DFT results

Compound	Symmetry	Case	Method	Result	observed
Bi2 Na1	P4/nmm	-	r2SCAN+rVV10	density 6.62 g/cm³; E_coh per atom 2.18 eV/atom; total DOS at the Fermi energy 0.309 per eV per atom	-
Cu2O	Pn-3m	-	r2SCAN+U+rVV10	density 6.20 g/cm³	density = 5.9 g/cm³ (cuprite)
V1 Zn1	Cmme	no spin	DFT-r2SCAN	density 7.14 g/cm³; E_coh per atom 3.10 eV/atom; total DOS at the Fermi energy 0.50 per eV per atom	-
N2 Sn1 Sr1	R-3m	-	r2SCAN+rVV10	density 6.79 g/cm³; formation energy with respect to competing phases 62 meV per atom; E_coh per atom 4.24 eV/atom	-
ordered CuAl5Te0.2S7.8	P1	-	r2SCAN+rVV10	density 2.76 g/cm³; formation energy with respect to competing phases 43 meV per atom; E_coh per atom 4.51 eV/atom	-
Mo2 Ta1 W2	I4/mmm	-	DFT-r2SCAN	density 15.25 g/cm³; formation energy with respect to competing phases -5 meV per atom; E_coh per atom 7.14 eV/atom; total DOS at the Fermi energy 0.30 per eV per atom	-
Al2 Ba6 O18 Te3	Immm	-	DFT-r2SCAN	density 6.56 g/cm³; formation energy with respect to competing phases 46 meV per atom; E_coh per atom 5.10 eV/atom	-
SrSi	P21/c	-	DFT-r2SCAN	density 3.49 g/cm³; formation energy with respect to competing phases 77 meV per atom; E_coh per atom 3.70 eV/atom	SrSi (CrB type (CaSi isotype), Cmcm): density = 3.47 g/cm³ (single crystal, X-ray density)
Pd3 Pt1 Sb4	P2/m	-	DFT-r2SCAN	density 10.04 g/cm³; E_coh per atom 3.95 eV/atom; total DOS at the Fermi energy 0.41 per eV per atom	-
Cd3 Pt1 S4	P-43m	-	r2SCAN+rVV10	density 5.77 g/cm³; E_coh per atom 3.22 eV/atom; total DOS at the Fermi energy 0.207 per eV per atom	-
SiC (silicon carbide)	P6_3	-	DFT-r2SCAN	density 3.18 g/cm³; formation energy with respect to competing phases 38 meV per atom; E_coh per atom 6.40 eV/atom	SiC (4H, P63mc): density = 3.239 g/cm³ (298 K, from lattice parameters); SiC (phase not stated): cohesive energy = 1230 kJ/mol (298 K, enthalpy of atomization at 25 C)
Mg15 Sn1 Te16	I-43m	-	DFT-r2SCAN	density 3.80 g/cm³; formation energy with respect to competing phases 29 meV per atom; E_coh per atom 3.02 eV/atom	-
Ga2 Mo1	Fddd	-	PBE0	density 8.64 g/cm³; formation energy with respect to competing phases 117 meV per atom	-
TiSiS	I4/mmm	-	DFT-r2SCAN	density 3.98 g/cm³; formation energy with respect to competing phases 141 meV per atom; E_coh per atom 5.06 eV/atom; total DOS at the Fermi energy 0.66 per eV per atom	-
MoO3 (molybdenum trioxide)	Pnma	-	r2SCAN+U	density 4.24 g/cm³; formation energy with respect to competing phases 53 meV per atom	MoO3 (molybdite, Pnma): density = 4.72 g/cm³ (calculated from X-ray cell)
O4 Pt1 Zn2	Imma	-	DFT-r2SCAN	density 8.26 g/cm³; formation energy with respect to competing phases 13 meV per atom; E_coh per atom 4.05 eV/atom	-